Computed values

| compound | space group | case | theory | remark | result | experimental value |
|---|---|---|---|---|---|---|
| Sc2OSeTe | R3m | (11-20) surface, 3.7 Å film | r2SCAN | - | ionization energy 5.83 eV | - |
| cuprite-type silver oxide (111) | #224 | 5.4 Å thick layer | HSE06+D3(BJ)-ATM | - | ionization energy 5.72 eV | - |
| antimony selenide | #62 | 2D sheet, thickness 1 layer | HSE06 | doubtful: the step to a band edge, which was taken from another method's bands, may not hold here | calculated smallest valence-to-conduction band gap at the same k-point 1.371 eV | bulk Sb2Se3 (orthorhombic, Pnma): smallest direct gap = 1.17 eV (298 K) |
| Fe2TeSO8F2 | #5 | - | PBEsol | - | unit-cell parameter a 7.609 Å; b lattice parameter 7.267 Å; c lattice constant 7.489 Å | - |
| Ga2AlP3 | P3m1 | neutral Al vacancy (site 2 of 2), 48-atom cell, from the pure elements | PBEsol | doubtful | defect formation energy 4.63 eV | - |
| Fe2SbAsS2 (010) | #7 | 17.4 Å thick layer | PBE | doubtful | calculated band gap 0.22 eV | - |
| L12 TiCo3 | #221 | - | PBEsol | - | DOS near EF (about ±0.4 eV) 1.197 states/eV per atom; spin polarization near the Fermi level -44.86 %; highest spin magnetic moment among all atomic sites 0.913 Bohr magnetons | - |
| MnBi2Se4 | #2 | neutral bismuth-on-manganese antisite (site 1 of 2), supercell size: 28 atoms | PBEsol | not the ground state; doubtful: the moment doesn't fit the electron count, so bands are partly filled on this k-mesh | total magnetic moment per cell 14.49 Bohr magnetons; highest spin magnetic moment among all atomic sites 4.063 Bohr magnetons | - |
| SnGeSc2Te5 | #8 | - | r2SCAN | - | calculated band gap 0.63 eV | - |
| sodium chloride | - | slab cut parallel to the (110) plane, roughly 8 Å in thickness, outermost Na sites occupied by Ag | PBE+rVV10L | - | electron affinity χ 4.42 eV | - |
| Sc2Au2SnGe | #115 | neutral missing scandium atom (site 1 of 2), supercell size: 24 atoms | r2SCAN | - | average outward displacement of the defect's nearest neighbors -0.001 Å; max. displacement of host atoms 0.106 Å | - |
| hexagonal Na3Sb | P63/mmc | - | LDA | - | electron band mass 0.07 m0 | - |